DFT results

transition-state theory on r²SCAN+rVV10 gives the reaction O-H* + RuCpEt(CO)2 → O-Ru(C5H5)(CO)2* + C2H6 (RuCpEt(CO)2 = dicarbonyl(cyclopentadienyl)(ethyl)ruthenium) at a full inhibitor layer of acetic acid (bound by AcOH + OH* → C2H3O2* + H2O; 0.7 per nm²) on methylated amorphous SiO2 as a model for SiOCH, with 2.8 Si–CH3 nm⁻² and 1.4 OH nm⁻² (1.45 nm² cell, gas at 10 Pa) (remark: not checked against measurements; one patch of a glass that a learned potential made; the slab may have a lower form; with estimated vibrations) a log10 of the net turnover frequency in s⁻¹ at 150 °C, neglecting competing reactions of -22.0, a log10 of the net turnover frequency in s⁻¹ at 250 °C, neglecting competing reactions of -18.0 and a log10 of the net turnover frequency in s⁻¹ at 350 °C, neglecting competing reactions of -15.3.